DFT results

| crystal | space group | case | theory | result |
|---|---|---|---|---|
| strontium palladium silicide SrPd2Si2 | I4/mmm, no. 139 | (112) surface | r²SCAN+rVV10 | work function Φ 3.75 eV |
| sodium orthothioborate (Na3BS3) | C2/c, no. 15 | - | DFT-HSE06 | theoretical band gap Eg 3.61 eV |
| zirconium mercury bismuth nitride Zr2HgBi2N | P-3m1, no. 164 | - | DFT-r2SCAN | magnetization M 0.00 Bohr magnetons per atom |
| RhVO4 | Cmcm | Si on V's site | the study of a defect (r²SCAN, against HSE06's band edges, with one trapped carrier's self-interaction removed) | acceptor PL peak energy 1.49 eV; classical capture barrier 3.39 eV |